Computed values

Compound  Case  Method  IP [eV]
ordered W0.5Mo0.5S2  ultrathin sheet  r2SCAN  5.89